BaSr2Au3In9 [Fmm2] by r2SCAN meta-GGA → mean Sr–neighbor distance (16 nearest neighbors) 3.712 angstrom